compound, space group, theory, remark, E_form [eV atom⁻¹], experimental value
orthorhombic ZrNiSi₂, Cmcm, SevenNet-l3i5 (machine-learned potential), -, -0.75, -
tetragonal Ti₅Fe₄Ga, P4/mmm, PBEsol, -, -0.46, -
triclinic In₆CPN, P-1, OFR2, doubtful: it includes the strain energy of another functional's geometry, 0.25, -
hexagonal titanium(IV) oxide, P6₃/mmc, vdW-DF-C09, doubtful: it includes the strain energy of another functional's geometry, -3.11, "TiO2 (phase not stated): formation enthalpy -944.7 kJ/mol, or -3.264 eV/atom (298 K)"
orthorhombic Cd₄SSe₃, Amm2, HSE06, -, -0.75, -
rhombohedral CuInO₃, R3m, r2SCAN+D4, -, -1.19, -
rhombohedral MoAl₅, R32, HSE06, -, -0.27, -
tetragonal Zr₂Nb₂Ta₄SiGe₃, I4mm, r2SCAN, -, -0.56, -